AM05 gives the (010) surface of FeBi2HfO6 in P21/c (6.0 Å film) an EA of 3.43 eV.
PBEsol predicts that a (010)-oriented Li₂O surface in No. 62 (4.6 Å slab) has an EA of 1.35 eV.